Computed values

InGaZnO4 in the amorphous phase, O atom (bonded to 2 In and 1 Ga; 2.74 Å from the defect) at an O vacancy (charge +2; the missing O was bonded to 1 In, 1 Ga and 1 Zn; nearest metals In at 2.1 Å, Ga at 2.3 Å, Zn at 2.4 Å, In at 3.0 Å and In at 3.4 Å)
functional: r2SCAN meta-GGA
remark: not checked against measurements; a learned potential made the glass; without the cell's charged background, about 0.2 eV higher per unit of positive charge; with the core hole its sign may differ
O 1s BE shift (initial state only) vs. mean O BE of the defect-free film: 0.42 eV
initial-state O 1s core-level shift (CLS) from the same atom's binding energy in the pristine structure: 0.55 eV

bulk wurtzite ZnO, stress-free
functional: PBEsol on r2SCAN+rVV10 geometries
remark: not checked against measurements
optical permittivity normal to (0001): 4.97

amorphous In-Zn-O with In:Zn = 1:1, In atom (bonded to 6 O; 3.61 Å from the defect) at an O vacancy (charge +2; the missing O was bonded to 1 In and 3 Zn; nearest metals Zn at 2.0 Å, Zn at 2.2 Å, Zn at 2.5 Å, In at 2.6 Å and Zn at 3.4 Å)
functional: r2SCAN meta-GGA
remark: such values missed their lab check, which had only other elements; a learned potential made the glass
¹¹⁵In quadrupolar coupling constant C_Q: 217 MHz
η (EFG): 0.34

adsorbed CH4 on hydroxylated alpha-Al2O3(0001), 15.3 bridging OH/nm², molecularly adsorbed at 0.73 per nm²
functional: RPA+rSE@PBEsol//r2SCAN+rVV10
remark: not checked against measurements
adsorbate binding energy Eb (more negative = stronger binding): -0.14 eV

short-circuited W(110)/Pca2_1-Hf0.5Zr0.5O2(001)/W(110) heterostructure, 8 cation planes thick, ordered alloy, bcc W strained to fit the film, abrupt single-domain model, polarization counted from cubic fluorite, with 1/2 O removed and 1/2 F added for each outermost cation at its top interface, polarized toward the top interface, planes counted from the interface that the polarization points away from
functional: r2SCAN+rVV10
remark: not checked against measurements
DOS(EF) of cation plane 7: 0.0084 per eV per cation
DOS(EF) of cation plane 8: 0.24 per eV per cation

α-quartz GeO2 in P3121, vacancy of O, charge 0
functional: r2SCAN meta-GGA
remark: the vacancy's electrons may be shared out unevenly
net Bader charge of one germanium atom located 3.6 Å from the centre of the defect: 2.52 e
net Bader charge of one oxygen atom located 3.6 Å from the centre of the defect: -1.26 e
net Bader charge of one oxygen atom located 5.2 Å from the centre of the defect: -1.26 e
net Bader charge of one oxygen atom located 5.4 Å from the centre of the defect: -1.26 e

amorphous In-Zn oxide (In:Zn = 1:2), O atom (bonded to 1 In and 3 Zn; 3.96 Å from the defect) at an O vacancy holding two H (charge +2; as one H on metal and a hydroxyl; the missing O was bonded to 2 In and 2 Zn; nearest metals Zn at 1.9 Å, In at 2.0 Å, In at 2.3 Å, Zn at 3.0 Å and Zn at 3.5 Å)
functional: HSE06 on r2SCAN geometries
remark: such values missed their lab check; a learned potential made the glass; the sign means little, as η is near 1
¹⁷O quadrupolar coupling constant C_Q: 1.98 MHz

Ge(100)-2×1:H, with a single H on every dimer atom, inhibitor layer of (dimethylamino)trimethylsilane (bound by SiMe3(NMe2) + H* → SiC3H9* + C2H7N), in-plane cell area 1.28 nm²
functional: HSE06-D3(BJ)//r2SCAN+rVV10
remark: r2SCAN+rVV10 missed its lab check on layers' densities and losses; the full layer is unfavourable at 200 °C and 100 Pa; this layer may not form
incremental reaction energy per molecule from 2.3 to 3.1 molecules per nm²: 0.17 eV
incremental reaction energy per molecule from 3.1 to 3.9 molecules per nm²: 2.33 eV

4-cation-layer α-Ga2O3(11-20) slab (corundum, R-3c) in vacuum, indices based on a 5.0 × 5.0 × 13.4 Å unit cell, bare surfaces
functional: r2SCAN on r2SCAN+rVV10 geometries
remark: not checked against measurements
energy of the crystal that it was cut from relative to the bulk β (C2/m) phase: 28.6 meV per cation

SiMe2(NMe2)2 adsorbed on a free monolayer of WSe2, molecularly adsorbed at 0.66 per nm²
functional: HSE06-D3//r2SCAN+rVV10
remark: not checked against measurements
adsorbate binding energy Eb (more negative = stronger binding): -0.81 eV

oxygen vacancy in amorphous In–Zn–O (In:Zn = 2:1), averaged over sites, EF = CBM, ½O2 reference
functional: DD-PBE0
remark: a learned potential made the glass; not checked against measurements
formation energy of the defect in the +2 charge state: 2.59 eV

O vacancy defect near the interface of an amorphous SiO2 film with a β-Ga2O3(-201) substrate, 1.0 Å into the β-Ga2O3 from interface 1, total charge +1, reaction: H in the O vacancy → the vacancy + H on a nearby anion
functional: HSE06 hybrid DFT
remark: one path at one site in one model; not checked against measurements
energy barrier from the initial state to the transition state: 2.00 eV
backward barrier: 0.46 eV
ΔE_rxn: 1.54 eV

gaseous PFCl, name: chlorofluorophosphorus
functional: ωB97X-D3(BJ)
harmonic vibrational frequency of mode 1 of 3 (ascending order): 282 1/cm
harmonic vibrational frequency of mode 2 of 3 (ascending order): 556 1/cm
harmonic vibrational frequency of mode 3 of 3 (ascending order): 853 1/cm

aqueous conversion of [MoO3F(OH)]²⁻ to [MoO3F2(H2O)]²⁻ by uptake of one neutral HF molecule
functional: PBE0-D3(BJ)/SMD//B3LYP-D4 with no outer waters
remark: not checked against measurements, and ωB97M-V/SMD's mean absolute error on binding constants is 8.1 log units
logarithm of the equilibrium constant (log_10 K) at 25 °C: 3.8

single Co adatom on the Mo(110) surface whose outermost layer is one-quarter Sn
functional: RPBE
remark: the same calculation in r2SCAN+rVV10 missed its lab check on metal adatoms; the added element's arrangement is assumed
ΔE_ads from the free atom (negative = exothermic): -3.442 eV

bare RuAl(110), surface Ru atom (bonded to 6 Al and 4 Ru, and to N of the adsorbate; 0.2 Å above the adsorbate-free surface's top heavy atom) beside intact adsorbed SiMe3(NMe2), coverage 1.00 per nm²
functional: r2SCAN+rVV10
shortest Ru–Al bond length: 2.59 Å
Ru-Al bond length (max): 2.71 Å
d_min(Ru–Ru): 2.95 Å
largest bonded Ru–Ru distance: 3.13 Å
Ru(surface)-N(adsorbate) bond distance: 2.40 Å

interstitial O2 in a-InGaZnO with In:Ga:Zn = 1:1:2, site next to a void, relaxing at q = 0 to triplet O2 with no O–metal bonds, Fermi level at the CBM, referenced to gas-phase O2
functional: HSE06 (relaxed in HSE06)
remark: a learned potential made the glass; not checked against measurements, and a related check on crystals missed; without dispersion; one site in one model
formation energy of the defect in the 0 charge state: 0.93 eV
formation energy of the defect in the -1 charge state: 0.24 eV

bare Ru(0001), full inhibitor layer of 1,3-diisopropylimidazol-2-ylidene (bound by IiPr → C9H15N2* + ½ H2), 1.57 nm² cell, 1.9 molecules per nm²
functional: r2SCAN+rVV10
maximum opening diameter after the weakest-bound molecule is lost: 6.1 Å
covered area fraction (van der Waals spheres): 0.93
largest opening diameter: 1.7 Å
mean top-atom height of the adsorbed molecules above the surface: 5.0 Å

unimolecular gas-phase decomposition of Sb(SH)2 to Sb(SH) + SH
functional: ωB97M-V//ωB97X-D3(BJ)
remark: not checked against measurements
energy required to break the bond at T = 0 K: 2.45 eV

stepped Ir(211) with one Ir atom at a depth of 4.6 Å replaced by Pt
functional: BEEF-vdW on rescaled rev-vdW-DF2 geometries
remark: the same calculation in rev-vdW-DF2 missed its lab check on pure metals
substitution energy E_sub (Pt on the Ir site, elemental solid reference states): 0.29 eV

reaction Ir(C2H4)2Cp(g) + 3/2 Al(CH3)2Cl(g) → IrAl(s) + 1/2 AlCl3(g) + CpH(g) + 2 C2H4(g) + 3/2 C2H2(g) + 5/2 H2(g)
functional: CCSD(T) with measured sublimation enthalpies and rev-vdW-DF2's formation energy of the solid
enthalpy change of the reaction at 298 K: 2.86 eV

gaseous TiF3(NH2), name: amidotrifluorotitanium
functional: CCSD(T)//ωB97X-D3(BJ)
remark: not checked against measurements
vertical ionization energy: 10.94 eV
AIE: 10.18 eV
EA (vertical): 0.35 eV
adiabatic electron affinity (AEA): 1.17 eV

clean Cu(111), O atom (bonded to C, and to Cu of the surface) of intact adsorbed acetic acid, θ = 1.14 nm⁻²
functional: r2SCAN+rVV10
r(O-C): 1.23 Å
d(O–Cu_surf): 2.07 Å
height above the topmost non-hydrogen atom of the adsorbate-free surface: 2.2 Å

the aqueous reaction HF + Si(OH)3(CH2NH2) → CH3(NH2) + SiF(OH)3, undissociated molecules at 1 mol/L in pure water, no explicit solvent
functional: LC-ωPBE-D3(BJ)/SMD//B3LYP-D4
remark: checked against only a few measurements; the continuum hydrates HF too weakly
free-energy change ΔG from reactants to products at 25 °C: -146.6 kJ/mol

gaseous N(OH), name: hydroxonitrogen
functional: B2GP-PLYP-D3(BJ)//ωB97X-D3(BJ)
remark: not checked against measurements
vertical ionization energy: 10.50 eV
AIE: 9.81 eV

amorphous In-Ga-Zn oxide (In:Ga:Zn = 2:1:1), O atom (bonded to 2 In and 1 Ga; 3.74 Å from the defect) at interstitial H (charge -1; as H on metal; nearest metals Ga at 1.9 Å, In at 2.0 Å, Zn at 2.5 Å, In at 3.0 Å and In at 3.1 Å)
functional: HSE06 on r2SCAN geometries
remark: such values missed their lab check; a learned potential made the glass; usually not the lowest form at this charge
¹⁷O quadrupolar coupling constant C_Q: 4.38 MHz

gas-phase reaction BMe2(NHiPr) → BMe2(NH2) + propene
functional: ωB97M(2)//PBE0-D3(BJ)
remark: not checked against measurements
ΔH‡_298K for a single step: 354.8 kJ/mol

splitting of a free WH2Cl molecule into neutral WH2 and Cl fragments
functional: B2GP-PLYP-D3(BJ)//ωB97X-D3(BJ)
remark: not checked against measurements
energy required to break the bond at T = 0 K: 4.53 eV

orthorhombic Si2CN4 in Aea2, N-site S (S_N), 8b site, CN = 1 (C), d_avg = 1.21 Å
functional: r2SCAN with HSE06 band edges
remark: this method missed its lab check on levels
no-phonon line energy for electron trapping by the defect in charge state +1: 3.14 eV
lattice relaxation energy for electron capture by the +1 charge state: 1.41 eV
average phonon energy ⟨ħω⟩ for electron trapping at a defect of charge +1: 102 meV
lower bound on the Huang–Rhys factor S for electron capture in charge state +1: 13.8
classical activation energy for non-radiative electron capture by a centre of charge +1: 0.53 eV
300 K emission peak width (FWHM) for capture of a CBM electron by the +1 charge state: 0.91 eV

m-ZrO2, Zr-site Mg (Mg_Zr), -1 charge state, S = 1/2, symmetry close to C1
functional: r2SCAN on HSE06 geometries
remark: this charge is never the stable one
total spin-up minus spin-down population of the Mg atoms: 0.00 electrons
total spin-up minus spin-down population of the O atoms: 1.04 electrons
total spin-up minus spin-down population of the Zr atoms: -0.04 electrons

HF-mediated Si–O cleavage in the SiF3-OAs(OH)2 model of arsenic-doped oxide in aqueous solution, 3 added explicit waters, c(etchant) = 1 mol/L, along the associative path
functional: PBE0-D3(BJ)/SMD//B3LYP-D4
remark: this method missed its lab check
relative Gibbs energy of the pre-reactive complex (25 °C, separated reactants as zero): 17.8 kJ/mol
Gibbs free energy difference ΔG at 25 °C of transition state 1 (Si-F formation accompanied by H transfer) with respect to the sum of the isolated reactants: 42.0 kJ/mol
Gibbs free energy at 25 °C of adduct intermediate Int1 referenced to the infinitely separated reactants: -6.4 kJ/mol
ΔG‡(TS2) with respect to the separated reactants for Si–O bond formation at 25 °C: 28.8 kJ/mol
G(INT2, adduct) − G(separated reactants) at 25 °C: 16.6 kJ/mol
Gibbs energy ΔG at 25 °C of the third intermediate (an adduct) referenced to infinitely separated reactants: 2.0 kJ/mol

gas-phase dissociation nBuSH⁻ (in loosely held pieces) → CH2CH2SH⁻ (as loosely held pieces) + C2H5, parent molecule: 1-butanethiol
functional: ωB97M-V//ωB97X-D3(BJ)
remark: not checked against measurements; the ion is at best metastable
D(0 K): 1.03 eV